tetragonal rutile SnO2, N-N pair (NO–NO), charge -1, Cs but nearly C2h symmetry by PBEsol at r2SCAN's lattice → avg. N–Sn separation (3 Sn neighbours, N of the defect nearer to its closest Sn) 2.067 Å, ⟨d(N–Sn)⟩ (3 neighbors, defect N with the larger minimum N–Sn distance) 2.067 Å
diamond cubic Si, Al-N pair (AlSi–NSi), spin state with total moment 0 μB for defect charge 0 and 1 μB for defect charge -1 by DFT-r2SCAN (remark: such energies were too low in their lab check) → vertical excitation energy from the defect level to the CBM, initial charge state -1 0.65 eV, photon energy of vertical emission on hole capture at charge -1, if radiative 0.12 eV
a-Ga-Zn-O (cation ratio Ga:Zn = 5:1), O atom (bonded to 3 Ga; 2.61 Å from the defect) at an O vacancy (charge +2; the missing O was bonded to 2 Ga and 1 Zn; nearest metals Ga at 2.1 Å, Ga at 2.5 Å, Zn at 2.6 Å, Ga at 2.9 Å and Ga at 3.3 Å) by DFT-r2SCAN (remark: such values missed their lab check; a learned potential made the glass; includes a lasting rearrangement of the glass) → C_Q(¹⁷O) -4.57 MHz, asymmetry parameter of the nuclear quadrupole interaction 0.62
C (space group Fd-3m), Se on C's site, charge +1, spin 1/2, about Cs symmetry, nucleus: C with 3 C at 1.52 to 1.53 Å and 1 Se at 1.84 Å, 1.84 Å from the atom with the most spin by PBEsol on HSE06 geometries → isotropic HFCC for ¹³C 66.8 MHz, ¹³C anisotropic hyperfine parameter b (A∥ = a + 2b) 2.32 MHz, local spin population from Voronoi analysis 0.022 electrons
germanium (100) surface in the 2×1 reconstruction with one hydrogen atom bonded to each dimer atom, Cl atom (in Cl5Si2; bonded to Si; one of 5 alike) of the adsorbed product of the step Ge-H* + Si2Cl6 → Ge-Si(SiCl3)Cl2* + HCl (SiCl3 = trichlorosilyl), surface coverage 0.78 nm⁻² by HSE06 ΔSCF on r2SCAN+rVV10 geometries (remark: not checked against measurements; the product may have lower forms) → chemical shift ΔEb of the chlorine 2p3/2 binding energy relative to chlorine bonded to silicon in Si2Cl6 vapour -1.56 eV
w-AlN, N-N pair (N_i–N_i), charge -1, C1 symmetry, local vibrational mode: the 2nd highest of 3 found about its light atoms, mainly a stretch of N-N by DFT-r2SCAN (remark: the defect has a further local mode, which wasn't calculated) → fraction of the mode's kinetic energy on the other of the two defect N atoms 0.51, normalised kinetic energy distribution (KED) weight in the mode for a neighbouring N atom 1.44 Å away from the defect's N 0.40, fraction of the mode's kinetic energy on one Al atom 1.80 Å from the defect N atom 0.03, angle between the c axis and the displacement of the other of the two N atoms in the defect 84 degrees
α-Al2O3 (space group R-3c), In atom occupying an Al lattice site (InAl), spin state with total moment 0 μB for defect charge 0 and 1 μB for defect charge -1 by HISS (remark: one charge is never the lowest (negative U); this method missed its lab check) → acceptor ionization energy (0/-) 8.36 eV, (0/-) charge transition level below the CBM 1.09 eV
MoSi2 (space group I4/mmm), Cl bound to the Si vacancy, Cl adjacent to 5 Mo and 9 Si, including the cost of creating the Si vacancy, relative to gas-phase Cl2 and pure silicon by RPBE on rescaled r2SCAN geometries (remark: not checked against measurements; vacancy energies converge slowly with the cell's size in this crystal) → E_sol (no ZPE) 3.78 eV, zero-point-corrected dissolution energy (zero-point term from r²SCAN) 3.81 eV
zinc-blende InP (space group F-43m), Be-P pair (BeIn–PIn), charge 0, Cs symmetry, local vibrational mode: the 11th highest of 13 found about its light atoms, in a phonon gap by DFT-r2SCAN (remark: its lab check passed, but had no case like this; further local modes may be missing) → harmonic frequency 238 cm^-1
GaP (space group F-43m), interstitial Li at the P core of the 90° Shockley partial, Burgers vector 1/6⟨112⟩, line along ⟨110⟩, glide plane (111), core structure: glide set, with the double-period reconstruction, one defect per 15.4 Å of line by HSE06 on r2SCAN geometries (remark: the same calculation in r2SCAN missed its lab check in Si; includes the potential of a charged line, which depends on the cell) → binding energy to the dislocation (positive = attractive) for a mid-gap Fermi level, charge state -1 at the core and +1 in the bulk 0.22 eV, dislocation binding energy of the defect with charge +1, positive if attractive -0.07 eV
product complex of the gas-phase protonolysis Nb(N(CH3)2)5 + N2H4 → Nb(N(CH3)2)4(NH2NH) + HN(CH3)2, singlet state by PW6B95-D3(BJ)//ωB97X-D3(BJ) (remark: not checked against measurements) → H − H(separated reactants) at 298 K -41.4 kJ/mol
bare NiSi(010), in the setting Pnma, whose b is the shortest axis, C atom (bonded to 3 H and C; one of 2 alike) of intact adsorbed SiH3(NEt2), coverage 0.89 per nm² by r2SCAN+rVV10 (remark: the thin slab distorts; the surface is metastable, as it has a lower form) → shortest C–H bond 1.09 Å, longest C-H bond distance 1.10 Å, r(C-C) 1.51 Å, z coordinate relative to the highest non-hydrogen atom of the slab without adsorbate 3.0 Å
the reaction Zn(C2H5)Cl* → ZnCl* + C2H5* on Ir(111) by harmonic transition-state theory on rev-vdW-DF2 (remark: this method missed its lab check on barriers) → log₁₀(k_−1/s⁻¹), reverse step, per site with θ = 1 for each reacting adsorbate, T = 300 °C 3.8, log10 of the reaction probability per gas-surface collision at 300 °C 0.0
otherwise clean Si0.75Ge0.25(001)-2×1, band of the Si-H stretch of SiH bonded to three Si (one mode per cell) at the reacting site before the step H* + H* → H2(g) (at the two atoms of one dimer (Si-H and Si-H)), simulation cell of 2.4 nm² by r2SCAN+rVV10 (remark: not checked against measurements) → infrared band strength per cell for out-of-plane polarisation 23 km/mol
CF2C(OH)CHC(CF3)OH on Al/Cu-terminated η2-CuAl(001) (axis setting b < c < a) by rev-vdW-DF2 → ΔZPVE on adsorption -0.05 eV, q_ads (Bader) -1.71 e, ΔΦ upon adsorption (1 adsorbate per 1.48 nm²) 0.68 eV, highest harmonic wavenumber of the adsorbate 3360 cm^-1
SiHCl3 adsorbed on bare GaAs(110), coverage 0.74 per nm², intact by HSE06-D3//r2SCAN+rVV10 (remark: the same calculation in r2SCAN+rVV10 missed its lab check; at best metastable, as a reacted form is lower in r2SCAN+rVV10) → adsorption energy, negative when adsorption is favourable -0.67 eV
W5Si3 (space group I4/mcm), W5Si3-type, (110)[001] shear, other stress components relaxed by DFT-r2SCAN → linear-elastic shear modulus 115 GPa
W (734) surface (space group Im-3m), unreconstructed (211) vicinal by LDA on rescaled PBEsol geometries (remark: not checked against measurements) → surface energy per unit area 3.9 J/m^2; vs experiment: W (Im-3m): mean surface energy 2.9 J/m² (crystal-vapor)
short-circuited Ru(0001)/Pca2_1-HfO2(111)/Ru(0001) heterostructure, 6 cation planes thick, hcp Ru strained to fit the film, abrupt single-domain model, polarization counted from cubic fluorite, with 1/2 O added and 1/2 H added for each outermost cation at its top interface, polarized away from the top interface by RPBE on r2SCAN+rVV10 geometries (remark: the same calculation in HSE06 missed its lab check) → electron barrier height for polarization directed away from the interface 2.36 eV, electron SBH at the interface on the head side of the polarization vector 2.17 eV, hole SBH at the interface on the tail side of the polarization vector 2.16 eV, EF − EV at the interface that the polarisation points towards 2.36 eV
a Si vacancy near the interface of Al2O3 on Si(001), 0.2 Å into the Si from interface 1, the upper (001) face of Si against Al2O3, at a site bonded to 2 O + 2 Si, Fermi level at the VBM of Si, against Si by HISS (remark: one site in one model; includes a wider rearrangement of the stack; the carrier is trapped on other atoms nearby; its rebonding leaves an atom further out short of a bond; not checked against measurements) → defect formation energy in charge state -2 4.96 eV
bare (010)-oriented β-Ga2O3 surface, surface Ga atom (bonded to 3 O, and to F of the adsorbate; 0.1 Å below the adsorbate-free surface's top heavy atom) beside reacted hexafluorobutadiene (split into F (on Ga) and C4F5 (on Ga and O)), surface coverage 0.73 nm⁻² by HSE06 ΔSCF on r2SCAN+rVV10 geometries (remark: its lab check passed, but had no case like this; the surface is metastable, as it has a lower form; other products may be lower) → XPS chemical shift of Ga 2p3/2 from the substrate component 0.05 eV
Al0.75Sc0.25N (wurtzite), Ca content 2.08% and Si content 2.08% of cation sites, zero stress, one Al34Sc12SiCaN48 special quasirandom structure (SQS) by DFT-r2SCAN (remark: the same calculation in HSE06 missed its lab check) → theoretical bandgap (counting any defect levels) 3.8 eV
a-In-Ga-O (cation ratio In:Ga = 1:5), O atom (bonded to 1 In and 2 Ga at 1.81 to 2.13 Å), defect-free, melt-quenched sample 8 by LAK on r2SCAN geometries (remark: such values missed their lab check; a learned potential made the glass) → C_Q(¹⁷O) 6.88 MHz
perovskite-type KTaO3 in which niobium replaces 2 of the tantalum atoms in 8 formula units, single stress-free SQS cell, Cm by r2SCAN+rVV10 (remark: not checked against measurements) → maximum O displacement from the ideal position 0.01 Å
4H-SiC, Ru interstitial (Ru_i), spin state with total moment 0 μB for defect charge 0 and 1 μB for defect charge -1 by HISS (remark: one charge is never the lowest (negative U)) → mass-weighted structural difference ΔQ = (Σ mi ΔR_i²)^½ between charge states 0 and -1 3.40 amu^½ Å, max. atomic displacement, 0/-1 0.39 Å
Mo(110)-(2×1)-O with O in threefold hollows at half-monolayer coverage, band of the C-H stretch of CH3 bonded to N (the higher in wavenumber of 2 such; one mode per cell) at the reacting site after the step SiMe3(NMe2) → SiMe3* + NMe2*, simulation cell of 1.1 nm² by DFT-PBEsol (remark: the product may have lower forms) → average bond length for the stretching mode 1.108 Å
N2H4* dissociation to NH2NH* + H* on C2H5/Ru(10-15) with 5.9 C2H5 species/nm², A = 1.35 nm² by RPBE//rev-vdW-DF2 (remark: the layer has a lower arrangement that the search missed; the barrier may be too high, as the path starts above the reactants' lowest state; the search may have missed a lower arrangement of the layer; any barrier to entering the layer is left out) → ETS relative to the gas-phase reactant 1.36 eV
diffusion of the pair of substitutional Si and a vacancy on Al sites along the coincidence interface of Al3Sc(111) with O-terminated α-quartz SiO2(0001), coincidence-site match of 3:4 surface cells, θ = 30°, SiO2 strain 1.7%, 1.7% by DFT-PBEsol (remark: the same calculation in r2SCAN missed its lab check; an idealized interface; a lower structure may exist) → segregation energy of the defect from the Al3Sc lattice interior (negative = trapped at the boundary) -1.81 eV
Zn2SiO4 (amorphous), reaction Zn-O + HF → Zn-F + H-O of one molecule with one Zn-O bond, mean of representative bonds, n = 2 by rev-vdW-DF2 on r2SCAN+rVV10 geometries (remark: barely checked against measurements; a learned potential made the glass; probably about 0.2 eV too low, to judge by coupled cluster on molecules; the search is unsure in glasses with a metal; many such bonds gave no path; the molecule may have easier ways to react; at some sites the attacked bond doesn't fully break; at some sites a higher saddle may lie on the way) → energy of the transition state with respect to the separated reactants (free molecule and glass) 0.94 eV
gaseous ScEt2(OH), name: diethyl(hydroxo)scandium by ωB97X-D3(BJ) → vibrational zero-point energy 3.765 eV
GaN (wurtzite), Li content 4.17% and Ta content 4.17% of cation sites, zero stress, one Ga44Li2Ta2N48 special quasirandom structure (SQS) by r2SCAN+rVV10 → Ga effective coordination number 3.9, average length of bonds to Ga 1.943 Å, Li effective coordination number 3.9, average length of bonds to Li 2.037 Å, Ta effective coordination number 4.0, average length of bonds to Ta 1.944 Å
bixbyite In2O3 (space group Ia-3), C on O's site, charge +3, spin 1/2, about C1 symmetry, nucleus: In with 3 O at 2.01 to 2.32 Å and 1 C at 2.12 Å, with the most spin by PBEsol on HSE06 geometries (remark: this charge is never the stable one) → indium-115 quadrupole coupling constant eQV_zz/h 357 MHz, local spin population from Voronoi analysis 0.161 electrons